Computed values

* YWC2 [Pnma], S substituting for C (next to 2 W), 1 in 16: PET-OMAD-S (machine-learned potential) energy of substitution -1.12 eV
* copper phosphide (Cu5P2) [Ibam, orthorhombic], (110) face, thickness t = 10.2 Å: PBEsol density of electronic states g(E) within roughly 0.2 eV on either side of the Fermi level 0.371 states/eV per atom
* gold copper germanide (Au4Cu4Ge) [I4/mmm, tetragonal], (001) face, thickness t = 5.7 Å: HISS (remark: doubtful: it includes the strain energy of another functional's geometry) surface energy γ 1.01 J/m2
* geikielite (magnesium titanate) [R-3, rhombohedral], Pd_Mg, substitution level 1/8: PBEsol+SOC calculated HOMO-LUMO gap 0.620 eV
* Nb-Cr-Fe compound Nb5Cr4Fe [P4/mmm, tetragonal], (101) face, thickness t = 9.0 Å: HSE06 calculated VBM–CBM gap 0.00 eV
* Ti-Sn compound Ti3Sn [Pm-3m, cubic], Na_Sn, substitution level 1/8: HSE06 energy of substitution 4.17 eV
* Y-Sc-Ir compound Y3ScIr4 [P4/mmm, tetragonal], Ir_Sc⁰, 32 atoms/cell: HSE12s density of electronic states g(E) within roughly 0.4 eV on either side of the Fermi level 0.347 states/eV per atom
* Bi3InTe6 [Cmc21], (110) surface, 9.6 Å film: PBEsol+D3(BJ) ionization potential 5.39 eV
* Nb-Au-Ag compound NbAu4Ag [P4/mmm, tetragonal], (110) face, thickness t = 8.1 Å: LDA electron work function 5.02 eV
* Al7As5Sb2 [Cm], neutral As vacancy (site 3 of 3), 28-atom cell, from the pure elements: PET-OMat-S (machine-learned potential) formation energy 3.42 eV
* Mg-Zn-Al compound Mg3Zn9Al2 [Immm, orthorhombic], (001) face, thickness t = 11.7 Å: HSE06 (remark: doubtful: it includes the strain energy of another functional's geometry) surface energy γ 0.82 J/m2
* uranium cobalt phosphide (UCoP2) [P4/nmm, tetragonal]: BEEF-vdW magnetization M 0.52 μB per atom
* rubidium chromium selenide (RbCrSe2) [R-3m, rhombohedral], (11-20) face, thickness t = 7.6 Å: PBEsol surface energy γ 0.48 J/m2
* gallium aluminum nitride (GaAl4N5) [Cm, monoclinic]: r2SCAN50 calculated largest energy gap near the Fermi level 7.369 eV, calculated HOMO-LUMO gap 7.369 eV
* Cu2STe [P4mm], sheet, 4 layers: r2SCAN+D3(BJ) cleavage energy Ecl 0.68 J/m2
* NaTl2BiI6 [R3]: HSE06 calculated largest energy gap near the Fermi level 3.072 eV, calculated HOMO-LUMO gap 3.072 eV